Simulation summary

We ran DFT (LDA) on YOBr (space group R-3m, #166) (using the YOCl cell parameters) and found that its effective mass of electrons is 1.24 mₑ.

We ran GFN1-xTB (tight binding) on 1T-TiSe2 (space group P-3m1) (at 4 GPa, started as octahedral (1T)) and found that its near-Fermi-level density of states (DOS, window half-width ≈ 0.2 eV) is 2.096 states/eV per atom and its average vF is 0.570 10⁵ m/s.

When LaPdPb2 (space group Cmcm, #63) (using the LaPdSn2 cell parameters) is calculated with DFT (r2SCAN), the near-Fermi-level density of states (DOS, window half-width ≈ 0.2 eV) is 0.421 states/eV per atom.

When Ag2SnWO6 (space group R3, #146) is calculated with PBEsol+U, the theoretical E_gap is 1.28 eV.

We ran HSEsol on ZnLuAlSe4 (space group I-4) (at 2 GPa) and found that its theoretical smallest direct gap is 2.781 eV and its optical transition energy (median) is 5.592 eV.

We ran TM on UFeAl (space group P-62m, #189) (remark: doubtful) and found that its magnetic moment per atom is 0.32 Bohr magnetons per atom.

We ran hybrid DFT (HSE06) on Sr3Pb5O8 (space group Cm, #8) and found that its volume is 18.3 Å³/atom.

We ran SevenNet-0 (machine-learned potential) on CsRb2ReO4 (space group P-42c, #112) and found that its formation energy per atom is -1.57 eV/atom.